Formula; Symmetry; System; Functional; Result
ZrHfBe10; P6/mmm; neutral Hf antisite on the Be site (site 2 of 3), relative to the pure elements, supercell of 36 atoms; DFT-PBE; defect formation enthalpy ΔHf 4.15 eV
TaSSe; R3m; two-dimensional (2D) nanosheet, 1 layer thick; PBE+D3(BJ); cleavage energy 0.56 J/m²